Calculated properties

At the rev-vdW-DF2 level, an ordered monolayer of the thiol C18H38S (R-SH → RS* + ½ H2, R = octadecyl) on clean Cu(100) (molecular coverage 4.51 nm⁻², 2 per periodic cell) (remark: this kind of calculation missed its lab check; without the metal adatoms that real thiolates bind; such tilts were far too large) shows an average chain tilt angle with respect to the surface normal of 36.5 deg.